When the gas-phase protolysis RuOF4 + (CH3)3CNH2 → RuO((CH3)3CNH)F3 + HF is calculated with r2SCAN-D4//ωB97X-D3(BJ) (remark: the same calculation in ωB97M-V missed its lab check on activation energies), the ΔH‡(298 K) relative to separated reactants on the singlet surface is -63.8 kJ mol⁻¹.
We ran TASK on r2SCAN geometries on Zn2SnO4 (P4122) doped with 3.1×10^21 cm^-3 Al on Zn sites (12.5% substitution) (periodic array of neutral dopants, site beside 6 O, at the undoped r2SCAN lattice, no spin-orbit coupling) (remark: not checked against measurements) and found that its ΔE_CBM (doped minus undoped, host cores aligned) is -0.252 eV, its retained spectral weight at the conduction band minimum (CBM) is 99 % and its Al character at the bottom of the conduction band is 1.7 %.
We ran r2SCAN on an O atom (bonded to 3 Zn; 2.98 Å from the defect) at an O vacancy with one H 2.9 Å away (charge -1; as H on metal; the missing O was bonded to 4 Zn; the metals nearest to the vacant site are Zn at 1.1 Å, Zn at 1.6 Å, Zn at 2.2 Å, Zn at 3.2 Å and Zn at 3.3 Å) in amorphous In-Ga-Zn-O (In:Ga:Zn = 1:1:4) (remark: such values missed their lab check; a learned potential made the glass; metals trap two of the electrons, and in HSE06 such forms are almost never as stable as charge +1; includes a lasting rearrangement of the glass) and found that its ¹⁷O quadrupolar coupling constant C_Q is 4.38 MHz and its EFG asymmetry parameter η is 0.72.
We ran PBEsol on HSE06 geometries on a vanadium-for-Ga substitution in beta-gallium oxide (charge +1, spin 1/2, on the Ga site with 6 O at a mean 2.00 Å, about Cs symmetry, nucleus: Ga with 4 O at 1.83 to 1.88 Å, 3.47 Å from the atom with the most spin, mean of 2 alike) and found that its e²qQ/h for ⁶⁹Ga is 17.3 MHz and its net spin within the atom's Voronoi cell is 0.000 electrons.
We ran harmonic transition-state theory on RPBE//rev-vdW-DF2 on the Langmuir–Hinshelwood step Rh(acac)3* + O* → Rh(acac)2* + CH3C(O)2CHC(CH3)O* over Rh(211) (acac: acetylacetonate) (remark: only an estimate, as no saddle converged) and found that its common logarithm of the rate constant of the forward reaction in s⁻¹ per site, at 200 °C and unit coverages is -25.9, its common logarithm of the rate constant of the forward reaction in s⁻¹ per site, at 300 °C and unit coverages is -19.0, its common logarithm of the rate constant of the forward reaction in s⁻¹ per site, at 400 °C and unit coverages is -14.2 and its log₁₀(k_−1/s⁻¹), reverse step, per site with θ = 1 for each reacting adsorbate, T = 300 °C is -16.4.
When gaseous AlMe(Me-amd) (name: (N,N'-dimethylacetamidinato)(methyl)aluminium) is calculated with binary-encounter-Bethe (BEB) theory on G0W0 levels//ωB97X-D3(BJ) (remark: not checked against measurements), the total electron impact ionisation cross-section at 8 eV is 0.543 Å², the total electron impact ionisation cross-section at 10 eV is 1.38 Å², the total electron impact ionisation cross-section at 12 eV is 2.41 Å², the total electron impact ionisation cross-section at 15 eV is 4.73 Å², the total electron impact ionisation cross-section at 20 eV is 9.63 Å² and the total electron impact ionisation cross-section at 30 eV is 16.5 Å².
When the O self-interstitial neighboring an Y-for-Al substitution (O_i–Y_Al) in alpha-alumina (charge +2, spin 1, about C1 symmetry, nucleus: O with 4 Al at 1.87 to 1.99 Å, 2.48 Å from the atom with the most spin) is calculated with HSE06, the smallest-magnitude principal value of the ¹⁷O hyperfine tensor is 0.90 MHz, the intermediate-magnitude principal value of the ¹⁷O hyperfine tensor is 0.98 MHz, the largest-magnitude principal value of the ¹⁷O hyperfine tensor is -15.9 MHz and the core-polarization contribution to the ¹⁷O isotropic hyperfine coupling constant is 4.58 MHz.
We ran a mean-field microkinetic model on optB88-vdW//rev-vdW-DF2 (worse than guessing on published processes) on the three-step CpMo(CO)2(NO)–O2–H2 sequence for thermal ALD of Mo on Mo(111) (doses: 10 Pa for 2 s then 100 Pa for 10 s then 100 Pa for 10 s, with 5 s purges) (remark: this model missed its lab check; the precursor already loosens a ligand as it lands; the model has no sink for the precursor's carbon, so any that stays limits growth; no sign that the precursor is stable; saturation is unsure, as dense layers rebuild the surface) and found that its upper bound of the ALD temperature window, 50–400 °C scan is 400 °C.
We ran r2SCAN+rVV10 on the band of the S-C stretch of CH3 bonded to S (mixed with the skeletal bend at S bonded to C and three O; one mode per cell) at the reacting site after the step OH* + MeSO3H → O3SMe* + H2O on HfO2(-111) (monoclinic, hydroxylated, terminal OH 2.3/nm², bridging OH 2.3/nm²) (1.3 nm² cell) (remark: not checked against measurements; the product may have lower forms) and found that its IR intensity per cell with the field normal to the surface is 8.6 km/mol.
We ran r2SCAN+rVV10 on the reaction Al-O-H* + TiCl4 → Al-O-TiCl3* + HCl (next cycle's ligand exchange; following O-H* + AlMe3 → O-AlMe2* + CH4 and then O-AlMe2* + H2O → O-AlMe(OH)* + CH4 and then O-AlMe(OH)* + H2O → O-Al(OH)2* + CH4; the grafted Al is bonded to one O and one OH of the surface) on (101)-oriented alpha-cristobalite SiO2 with a silanol number of 4.9 OH/nm2 (all single silanols) (1.63 nm² cell) (remark: the starting surface has a lower form) and found that its vibrational zero-point contribution to the energy barrier from the adsorbed state is -0.15 eV, its zero-point energy of the transition state relative to that of the isolated reactants is -0.10 eV, its ZPE correction to the pre-reaction adsorption energy is 0.05 eV and its ΔE_ZPE of reaction, separated products minus separated reactants is -0.10 eV.
When hydrogen loss from adsorbed HCOOH (HCOOH* → HCOO* + H*) on the Ir(211) slab carrying 1.6 preadsorbed C5H4Me groups per nm² (1.82 nm² cell) is calculated with rev-vdW-DF2 (remark: this method missed its lab check on clean surfaces' barriers; any barrier to entering the layer is left out), the transition-state energy relative to the gas-phase reactant is -0.91 eV.
When (111)-oriented polar orthorhombic Hf0.5Zr0.5O2 (space group Pca2_1) between short-circuited (0001)-oriented ruthenium electrodes (6 cation planes thick, ordered alloy, hcp Ru strained to fit the film, abrupt single-domain model, polarization counted from cubic fluorite, with Mo in place of the metal of the electrode's first plane at its top interface) is calculated with TASK on r2SCAN+rVV10 geometries (remark: not checked against measurements; such voltages were far off in lab checks, mostly with the wrong sign), the built-in potential V_bi (n-type Schottky barrier at the top electrode minus that at the bottom, at D = 0) is -0.70 V.
When In on Hf's site near the interface of amorphous HfO2 on amorphous InGaZnO4 (0.4 Å into the amorphous HfO2 from interface 1, at a site bonded to 6 O) is calculated with r2SCAN (remark: one site in one model; a metastable level in HSE06; includes a wider rearrangement of the stack; involves a charge at which the stack's own anions bond to each other; not converged with the cell's size; the same calculation in HSE06 missed its lab check), the (+1/0) charge transition level above the a-InGaZnO4 VBM is 0.83 eV.
We ran r2SCAN+rVV10 on HfO2:Tb (Pca2₁, 18.8% cation-site substitution, 4.69% of O sites vacant for charge balance) (stress-free, one quasi-random Hf26Tb6O61 cell) (remark: the polar phase is strongly distorted) and found that its average Bader charge per Tb atom is 2.21 e, its average Bader charge per Hf atom is 2.72 e and its average Bader charge per O atom is -1.38 e.
When a W interstitial defect (W_i) in cubic ordered ZnSe0.25S0.75 (P-43m) (an ordered alloy) is calculated with DD-RSH-CAM (remark: a lower state may be missing; this method missed its lab check on levels), the ZPL for capture of a valence-band hole (initial charge state +1) is 2.25 eV, the relaxation energy for hole capture in charge state +1 is 0.31 eV, the average phonon energy ⟨ħω⟩ for hole trapping at a defect of charge +1 is 27 meV, the Huang–Rhys factor (lower bound) for hole capture in the +1 charge state is 11.2, the classical hole capture barrier from the configuration coordinate diagram (initial charge +1) is 3.06 eV and the PL band maximum ħω_max for radiative capture of a VBM hole in charge state +1 is 1.94 eV.
When the aqueous oxidation of the Ge-H bond of GeH3-H by peracetic acid with HF (3 further explicit waters, etchant at 1 mol/L, its parts already together, one-step oxidation) is calculated with PBE0-D3(BJ)/SMD//B3LYP-D4 (remark: this method missed its lab check), the Gibbs free energy of the reactant complex relative to the separated reactants at 25 °C is 20.5 kJ mol⁻¹, the G_TS − G_reactants (separated reactants) for forming Ge-O and H-O, breaking Ge-H and O-O and transferring H, at 25 °C is 104.4 kJ mol⁻¹ and the Gibbs free energy change from the separated reactants to the product complex at 25 °C is -352.6 kJ mol⁻¹.
We ran DD-RSH-CAM on a Mn interstitial defect (Mn_i) in zinc selenide (remark: a lower state may be missing; this method missed its lab check on levels) and found that its ZPL for capture of a valence-band hole (initial charge state +1) is 2.85 eV, its relaxation energy for hole capture in charge state +1 is 1.02 eV, its average phonon energy ⟨ħω⟩ for hole trapping at a defect of charge +1 is 20 meV, its Huang–Rhys factor (lower bound) for hole capture in the +1 charge state is 52.1, its classical hole capture barrier from the configuration coordinate diagram (initial charge +1) is 0.83 eV and its PL band maximum ħω_max for radiative capture of a VBM hole in charge state +1 is 1.84 eV.
We ran HSE06 on V_O near the interfaces of SiO2 on the two polar faces of 4H-SiC (2.6 Å into the amorphous SiO2 from interface 2, the C face, (000-1), of 4H-SiC against SiO2, total charge 0, reaction: Si-Si + H2 → Si-H + H-Si) (remark: one path at one site in one model; not checked against measurements) and found that its E_a,fwd is 2.03 eV, its E_a,rev is 3.48 eV and its ΔE_rxn is -1.44 eV.
When the aqueous conversion of [Sn(SO4)2]²⁻ (distorted pyramidal, with the ion at the apex, singlet, ligand bound by 4 sulfuryl O) to [Sn(SO4)2(H2O)]²⁻ (seesaw, singlet, ligand bound by 3 sulfuryl O) (balanced by liquid water; ligand, in any protonation state: sulfate) is calculated with r2SCAN-D4/SMD//B3LYP-D4 with no outer waters (remark: not checked against measurements), the standard Gibbs free energy change at 25 °C is -1.6 kJ mol⁻¹.
We ran HSE06 on a Sr-for-Zr substitution neighboring a Nb-for-Zr substitution (Sr_Zr–Nb_Zr) in monoclinic zirconia (charge -2, spin 1/2, about C1 symmetry) and found that its integrated spin density summed over all Nb sites is 0.75 electrons, its integrated spin density summed over all O sites is 0.19 electrons, its integrated spin density summed over all Sr sites is 0.00 electrons and its integrated spin density summed over all Zr sites is 0.06 electrons.
We ran PBEsol ΔSCF on r2SCAN geometries on an O atom (bonded to 4 Hf at 2.02 to 2.56 Å; 3.6 Å from the defect's centre; 3.3 Å into the amorphous HfO2 from the electrode's outer plane) at an O vacancy (3.8 Å into the amorphous HfO2 from the electrode's outer plane) in a stack of amorphous HfO2 between Ti3AlC(001) electrodes (remark: atoms' shifts narrowly missed their lab check; one small model of the interface; the stack's own moments are left out; the shift's zero is unsure by a few tenths of an eV) and found that its shift in the oxygen 1s core-electron binding energy from its mean between 3 and 5.5 Å from the metal in defect-free amorphous HfO2 is -0.08 eV, its initial-state contribution to the O 1s core-level shift relative to the average line 3 to 5.5 Å from the metal in defect-free amorphous HfO2 is 0.22 eV and its total minus initial-state O 1s binding-energy shift, both referenced to the average 3–5.5 Å from the metal in amorphous HfO2 without the defect is -0.30 eV.
We ran LAK on r2SCAN geometries on an O atom (bonded to 1 In and 2 Zn; 3.13 Å from the defect) at interstitial H (charge +1; as a hydroxyl; nearest metals In at 2.5 Å, Zn at 2.6 Å, In at 2.6 Å, Zn at 2.7 Å and Zn at 2.8 Å) in amorphous In-Ga-Zn-O (In:Ga:Zn = 2:1:3) (remark: such values missed their lab check; a learned potential made the glass) and found that its ¹⁷O quadrupolar coupling constant C_Q is 3.68 MHz.
We ran r2SCAN-D4//ωB97X-D3(BJ) on gaseous Mn(SiH3)(CO)5 (name: pentacarbonyl(silyl)manganese) (remark: not checked against measurements; the double hybrid and the other functionals disagree) and found that its vertical IP is 9.16 eV and its ionization energy (adiabatic) is 8.90 eV.
When Hf_i in amorphous NbN (relaxed from the largest voids, mean over sites) is calculated with PBEsol on r2SCAN geometries (remark: not checked against measurements; a learned potential made the glass), the dissolution energy relative to bulk Hf is -1.80 eV.
When thermal ALD of CuAl2 on Al/Cu-terminated θ-CuAl2(101) from Cu(acac)2, then Al(N(CH3)2)3, then H2 (doses: 10 Pa for 2 s then 100 Pa for 10 s then 100 Pa for 10 s, with 5 s purges, acac: acetylacetonate) is calculated with a mean-field microkinetic model on rev-vdW-DF2 (worse than guessing on published processes) (remark: this model missed its lab check; growth from the precursor alone may be false; the precursor already loosens a ligand as it lands; the model has no sink for the precursor's carbon, so any that stays limits growth; saturation is unsure, as dense layers rebuild the surface; no growth of CuAl2, with solid C favoured; that may be false, as this functional puts deposition too far uphill; the co-reactant alone keeps depositing its own metal), the net areal density of Al atoms added per cycle at 200 °C is 0.00 atoms/nm² and the net areal density of Cu atoms added per cycle at 200 °C is 0.00 atoms/nm².
When an O atom (in C5H2F6O2; bonded to H and C; accepting an H bond from O, donating an H bond to O) of reacted hexafluoroacetylacetone (enol) (turned into C5H3F6O3 (with OH from the slab, on Ge)) on Ge(100)-(2×1):H,OH with one of each on every dimer and all OH along the same edge of the row (coverage 0.78 per nm²) is calculated with HSE06 ΔSCF on r2SCAN+rVV10 geometries (remark: its lab check passed, but had no case like this; other products may be lower), the O 1s binding energy (referenced to the vacuum level of the adsorbate-free surface, calibrated to one measured line) is 538.31 eV.
We ran PW6B95-D3(BJ)//ωB97X-D3(BJ) on the product complex for the gas-phase protonolysis reaction Rh(CH2CHCH2)3 + CH3SH → Rh(CH2CHCH2)2(CH3S) + CH3CHCH2 (singlet) (remark: not checked against measurements) and found that its enthalpy relative to the separated reactants at 298 K is -63.4 kJ mol⁻¹.
When an O atom (bonded to 2 Ga and 1 Zn at 1.84 to 2.03 Å) in non-crystalline Ga-Zn oxide of metal composition Ga:Zn = 5:1 (defect-free, quenched sample 7) is calculated with r2SCAN (remark: such values missed their lab check; a learned potential made the glass), the ¹⁷O quadrupolar coupling constant C_Q is -5.48 MHz and the EFG asymmetry parameter η is 0.72.
When an N vacancy near the interface of Al2O3 on Al0.25Ga0.75N(0001) (0.9 Å into the Al0.25Ga0.75N from interface 2, the N face, (000-1), of Al0.25Ga0.75N against Al2O3, at a site bonded to 1 Al + 3 Ga, Fermi level at the VBM of Al0.25Ga0.75N, against N2 molecules) is calculated with HSE06 (remark: one site in one model; not checked against measurements), the defect formation energy in charge state +2 is -1.07 eV, the defect formation energy in charge state +1 is -0.07 eV, the defect formation energy in charge state 0 is 3.59 eV and the defect formation energy in charge state -1 is 7.64 eV.
We ran r2SCAN on HSE06 geometries on Se on Si's site in zinc-blende SiGe (F-43m) (an ordered alloy, charge +1, spin 1/2, about Td symmetry, nucleus: Ge with 4 Si at 2.40 Å, 3.93 Å from the atom with the most spin, mean of 12 alike) and found that its net spin within the atom's Voronoi cell is 0.003 electrons.
When a Ga atom (bonded to 4 O; 2.87 Å from the defect) at an O vacancy holding one H (charge +1; as H on metal; the missing O was bonded to 1 In and 2 Ga; nearest metals Ga at 1.6 Å, In at 2.3 Å, Ga at 2.7 Å, Ga at 2.9 Å and Ga at 3.2 Å) in amorphous In-Ga oxide (In:Ga = 1:5) is calculated with LAK on r2SCAN geometries (remark: such values missed their lab check; a learned potential made the glass; includes a lasting rearrangement of the glass), the ⁷¹Ga NMR quadrupolar coupling parameter C_Q is 25.6 MHz.
When B on Si's site with added H near the interface of Si3N4 on Si(001) (3.8 Å into the Si from interface 1) is calculated with HISS (remark: one site in one model; not checked against measurements), the energy gained on binding a free hydrogen atom when the Fermi level lies at the valence band maximum of silicon is 3.13 eV, the dissociation energy to release a free H atom with the Fermi level at midgap of Si (positive if bound) is 2.43 eV and the binding energy relative to an isolated H atom with the Fermi level at the Si conduction band minimum (positive = bound) is 1.73 eV.